Simulation summary

r²SCAN run on rhombohedral AlZn₈Pt₆(101̄1) [R3̄], 11.7 Å film finished: surface energy = 1.36 J/m²
r²SCAN run on monoclinic K₂H₂Co₃V₂O₁₀ [C2/m], fluorine-for-oxygen substitution (site 4 of 4), 1 in 20 (remark: doubtful) finished: density of states within about 0.4 eV of the Fermi level = 0.065 states/eV per atom, spin polarisation near the Fermi level = -99.67 %, net spin moment of the cell = 17 μB, largest spin moment on one atom = 2.618 μB
GGA-PBEsol run on cubic Al₆GaBN₈ [F4̄3m], neutral native gallium interstitial, 32-atom cell, from the pure elements finished: formation energy = 4.93 eV
HSE run on trigonal ZrHf₂C₂N(101̄0) [P3̄m1], 5.6 Å film (remark: doubtful: it includes the strain energy of another functional's geometry) finished: surface energy = 4.05 J/m²